DFT results

r2SCAN meta-GGA run on Mg4Sb2O [I4/mmm, No. 139] finished: V/N = 19.2 Å³/atom
rVV10 run on KSnFI2 [P21/m, No. 11], +1.5% biaxial strain parallel to (001) finished: lowest optical phonon frequency at Γ (imaginary shown as negative) = 32.56 1/cm
r2SCAN meta-GGA run on W-Mn compound WMn2 [Fd-3m, No. 227] finished: lowest optical phonon frequency at Γ (imaginary shown as negative) = 108.7 1/cm
GAM run on rubidium lithium gallium sulfide (RbLiGa2S4) [I-4, No. 82] finished: formation energy from the elements = -0.85 eV per atom
DFT-LDA run on Mg-Rh-Ag-Ga compound MgRhAgGa [F-43m, No. 216] finished: formation energy from the elements = -0.38 eV per atom
DFT (PBEsol) run on PdZn2 [P-3m1] finished: lowest optical phonon frequency at Γ (imaginary shown as negative) = 95.67 1/cm
r²SCAN+D3(BJ) run on NbTe2Br2 [P-1, No. 2], +4.5% biaxial strain parallel to (001) finished: V/N = 31.2 Å³/atom
HSE06 hybrid DFT run on ScGaAl2N4 [Cmmm], +2.4% uniaxial strain along [100], other dimensions held finished: calculated electronic band gap = 3.30 eV
r2SCAN meta-GGA run on niobium molybdenum carbide (NbMo2C) [Cmcm, No. 63], cell parameters taken from NbV2C finished: density of states within about 0.2 eV of the Fermi energy = 0.507 states/eV per atom
HSE06 hybrid DFT run on cesium silver selenide (CsAgSe) [P4/nmm, No. 129] finished: calculated electronic band gap = 1.59 eV
r²SCAN+D4 run on beryllium mercury zinc telluride (BeHgZn2Te4) [P-4m2, No. 115] finished: directionally averaged hole effective mass (harmonic mean) = 0.223 mₑ
DD-r²SCANH run on gallium niobium fluoride (GaNbF6) [Fm-3m, No. 225] finished: calculated direct gap E_g,dir = 7.209 eV
r²SCAN+D3(BJ) run on SbP3S2Se4 [Cm, No. 8] (remark: doubtful) finished: one-third of the trace of the high-frequency dielectric tensor = 14.81, isotropically averaged refractive index n(λ → ∞) = 3.848
EAM (force field) run on Mg-Pd compound Mg2Pd [P-3m1, No. 164] finished: V/N = 19.4 Å³/atom
MACE-MPA-0 (machine-learned potential) run on cesium palladium platinum selenide (Cs2Pd2PtSe4) [Fmmm, No. 69], -1.5% biaxial strain parallel to (010) finished: V/N = 30.1 Å³/atom
WC run on ZrGe2O6 [P-31m, No. 162] finished: calculated electronic band gap = 3.48 eV